| Crystal | Space group | Functional | Volume per atom [A^3/atom] |
|---|---|---|---|
| BeZnPb₂As₄ | I4̄ | MACE-MPA-0 (machine-learned potential) | 25.3 |
| AgSnSb | F4̄3m | revTPSS | 25.5 |